DFT results

Crystal	Space group	Theory	Remark	Result	experimental value
ordered Ba0.4Sr0.6O	I4/mmm	DFT-HSE06	-	calculated minimum direct band gap 3.60 eV	-
Fe3V5O12	R3	r²SCAN+U	-	calculated minimum direct band gap 0.30 eV	-
manganese metagermanate	Im-3	DFT-r2SCAN	-	calculated minimum direct band gap 0.70 eV	-
Cs2Li2Hg3S5	Cm	DFT-HSE06	-	calculated minimum direct band gap 1.88 eV	-
W3MoS4I4	R3m	DFT-HSE06	-	calculated minimum direct band gap 1.95 eV	-
PbMgF6	R-3	r²SCAN+U	-	calculated minimum direct band gap 4.07 eV	-
KCaCl3	Cmcm	DFT-HSE06	-	calculated minimum direct band gap 6.84 eV	-
Cs2RuH6Te	Cm	DFT-r2SCAN	-	calculated minimum direct band gap 0.87 eV	-
smithsonite (zinc carbonate)	-	PBE0	-	calculated minimum direct band gap 7.58 eV; mass per unit volume 4.41 g cm⁻³; decomposition energy (negative if stable) -93 meV atom⁻¹	density 4.3 g/cm³ (smithsonite)
nickel arsenate	Cmce	r²SCAN+U	-	calculated minimum direct band gap 3.03 eV	-
K3BiO4	P2/c	DFT-PBE	-	calculated minimum direct band gap 1.04 eV	-
ordered Mg0.5Zn0.5Po	P-4m2	DFT-HSE06	-	calculated minimum direct band gap 1.05 eV	-
lutetium oxyiodide	P4/nmm	DFT-HSE06	-	calculated minimum direct band gap 4.72 eV; mass per unit volume 7.06 g cm⁻³	-
BaSr2Br6	P-31m	DFT-HSE06	-	calculated minimum direct band gap 5.72 eV	-
CoSb3	Im-3	DFT-HSE06	-	calculated minimum direct band gap 0.79 eV	band gap 0.23 eV (skutterudite)
BiI3-type dysprosium iodide	-	DFT-HSE06	4f levels left out	calculated minimum direct band gap 3.94 eV	-
Sr4Fe3MoO12	C2/m	r²SCAN+U	-	calculated minimum direct band gap 1.68 eV	-
Lu2CdTiO6	R3	DFT-r2SCAN	-	calculated minimum direct band gap 3.27 eV	-
Cs2BiF5	I4mm	DFT-HSE06	-	calculated minimum direct band gap 6.41 eV	-
CoMn2F6	P-1	r²SCAN+U	-	calculated minimum direct band gap 3.26 eV	-
TlLuTe2	R-3m	DFT-HSE06	-	calculated minimum direct band gap 2.06 eV	-
TlErS2	R-3m	DFT-HSE06	4f levels left out	calculated minimum direct band gap 3.25 eV	-
FeF3	Cmmm	DFT-r2SCAN	-	calculated minimum direct band gap 3.05 eV	-
Cs2AsF5	I4mm	DFT-HSE06	-	calculated minimum direct band gap 6.19 eV	-
α-cadmium chromate	-	r²SCAN+U	-	calculated minimum direct band gap 2.45 eV	-
NaAuO	I4/mmm	DFT-PBE	-	calculated minimum direct band gap 1.60 eV	-
NaTa3O8	Ibam	DFT-r2SCAN	-	calculated minimum direct band gap 3.38 eV	-
Rb2ReOF4	Cmcm	DFT-r2SCAN	-	calculated minimum direct band gap 1.62 eV	-
BeAl2S4	Pnma	r²SCANh	-	calculated minimum direct band gap 2.78 eV; mass per unit volume 2.52 g cm⁻³	-
RbCuO	Cmcm	DFT-HSE06	-	calculated minimum direct band gap 2.45 eV; mass per unit volume 3.76 g cm⁻³; decomposition energy (negative if stable) -52 meV atom⁻¹	-
Tl2Hf5Se8Br6	P-3	DFT-HSE06	-	calculated minimum direct band gap 1.25 eV	-
Ba3AgFeS5	P-1	r²SCAN+rVV10	-	calculated minimum direct band gap 1.11 eV	-